formula & space group & case & functional & remark & result \\
\hline
CaYSeS & R3m & (11-20) surface, 4.0 Å film & r2SCAN+rVV10 & - & surface energy γ 1.1 J m⁻² \\
tetragonal MgRb$_2$Cl$_2$I$_2$(100) & I4/mmm & d$_{slab}$ = 7.6 Å & SevenNet-l3i5+D3(BJ) (machine-learned potential) & - & surface energy γ 0.3 J m⁻² \\
monoclinic Sn$_2$CaK$_2$S$_4$(100) & C2/m & d$_{slab}$ = 13.0 Å & HISS & - & theoretical VBM–CBM gap 1.9 eV \\
hexagonal Rh$_6$CaAs$_4$ & P$\bar{6}$m2 & Sn substitutional on As (Sn$_{\mathrm{As}}$) (9-fold site), 1 of 12 replaced & r2SCAN & - & mean density of states in a window of roughly ±0.4 eV centred on E$_F$ 0.466 states/eV per atom \\
Sr2Pt3AgAl4 & P-4m2 & neutral Sr vacancy, 30-atom cell, from the pure elements & PET-MAD-S 1.6 (machine-learned potential) & - & ΔE$_f$ 3.3 eV \\
Ta2NbAl2 & - & (100) film, about 14 Å thick (on the ordered crystal's own axes), with In for the outermost Al & r2SCAN & - & mean density of states in a window of roughly ±0.2 eV centred on E$_F$ 0.525 states/eV per atom \\
monoclinic Cu$_5$Ni$_4$Co & C2/m & - & r2SCAN & - & minimum interatomic distance 2.435 Å \\
HfNb3WC5 & R3m & Zr substituting for Hf, 1 in 4 & r2SCAN-L & doubtful: it includes the strain energy of another functional's geometry & ΔE$_{sub}$ 0.2 eV \\
Hf2Ge & I4/mcm & Sb substituting for Hf, 1 in 16 & r2SCAN & - & ΔE$_{sub}$ 2.1 eV \\
monoclinic NiRb$_2$As$_2$ & C2/c & Co substitutional on Ni (Co$_{\mathrm{Ni}}$), 1 of 6 replaced & MACE-MPA-0 (machine-learned potential) & - & ΔE$_{sub}$ 0.6 eV \\
tetragonal Co$_3$Fe(100) & I4/mmm & d$_{slab}$ = 8.7 Å & HSE06 & - & net spin moment 2.2 μB per atom \\
rhombohedral Ga$_6$InP$_3$As$_4$ & R3m & neutral P-on-Ga antisite defect (P$_{\mathrm{Ga}}$) (site 4 of 6), periodic cell with 42 atoms & HSE06 & - & theoretical highest occupied to lowest unoccupied eigenvalue gap 0.461 eV; M$_{tot}$ per cell 0.000 Bohr magnetons; maximum local spin moment 0.000 Bohr magnetons \\
tetragonal Bi$_2$Pd$_4$Ca(100) & P4$_2$/mnm & d$_{slab}$ = 12.0 Å & PBEsol & - & mean density of states in a window of roughly ±0.2 eV centred on E$_F$ 0.602 states/eV per atom \\
monoclinic SnGe$_5$Se$_3$Te$_3$ & Cm & - & r2SCAN & - & formation energy per atom -0.1 eV/atom \\
trigonal PbRbSbCl$_6$ & P312 & neutral H interstitial defect (H$_{\mathrm{i}}$), periodic cell with 27 atoms & PBEsol & - & M$_{tot}$ per cell 1 Bohr magnetons; maximum local spin moment 0.283 Bohr magnetons \\
TiRuRhAl & F-43m & - & r2SCAN+rVV10 & doubtful: it includes the strain energy of another functional's geometry & formation energy per atom -1.1 eV/atom \\
trigonal AlGeP(11$\bar{2}$0) & P3m1 & d$_{slab}$ = 7.8 Å & PBEsol & - & valence band maximum below the vacuum level 5.2 eV \\
hexagonal GaAgSc & P$\bar{6}$m2 & - & r2SCAN & - & a-axis length 4.461 Å; cell length c 3.207 Å \\
orthorhombic Pd$_5$Fe$_3$ & Cmmm & - & PBEsol+DMFT & - & max. long-lived d moment (PM state) 2.857 Bohr magnetons; largest instantaneous d-shell moment m$_{inst}$ 2.988 Bohr magnetons \\
trigonal Sn$_2$InAg$_5$Au$_4$ & P3m1 & - & r2SCAN+rVV10 & - & mean density of states in a window of roughly ±0.4 eV centred on E$_F$ 0.288 states/eV per atom \\
orthorhombic AgC$_4$N$_3$ & Ima2 & - & HSE06+D3(BJ) & doubtful & electron effective mass 3.40 m_0 \\
3R-TaSe$_2$ & - & In substitutional on Ta (In$_{\mathrm{Ta}}$), 25% In doping & r2SCAN+D3(BJ) & - & a-axis length 3.545 Å; cell length c 19.39 Å; ⟨d$_{NN}$⟩ (dopant site, 6-fold coordination) 2.765 Å; change in average atomic volume 6.223 % \\
rhombohedral BiZn$_2$SbO$_6$ & R$\bar{3}$ & neutral missing Zn atom (V$_{\mathrm{Zn}}$), 40-atom supercell, elemental reference states & optB88-vdW & doubtful: it includes the strain energy of another functional's geometry & ΔE$_f$ 4.4 eV \\
Au$_2$ScMg & - & thin (110)-oriented layer, about 9 Å thick, with silver in place of the outermost gold & HSE06 & - & vacuum work function 3.7 eV \\